PBE+D3(BJ) predicts that hexagonal ordered InSe0.5S0.5 (space group P-6m2) has a lowest zone-center optical phonon frequency (negative if imaginary) of 20.77 cm⁻¹.
MACE-MPA-0 (machine-learned potential) predicts that rhombohedral Co2AgCu2 (space group R-3m) has a lowest zone-center optical phonon frequency (negative if imaginary) of 51.71 cm⁻¹.
DFT (r2SCAN) gives Si3Ge5 (space group P-43m) a lowest zone-center optical phonon frequency (negative if imaginary) of 94.55 cm⁻¹.
PET-OMat-S (machine-learned potential) predicts that tetragonal Li3PS4 (space group I-42m) (+2% uniaxial strain along [110]) has a lowest zone-center optical phonon frequency (negative if imaginary) of 101.2 cm⁻¹.